DFT results

| Compound | Symmetry | System | Method | Volume per atom [Å^3/atom] |
|---|---|---|---|---|
| HgPb2S3 | Immm | - | LDA | 23.0 |
| Sn2AgSb | R-3m | -1.5% isotropic strain within the (0001) plane | LDA | 24.9 |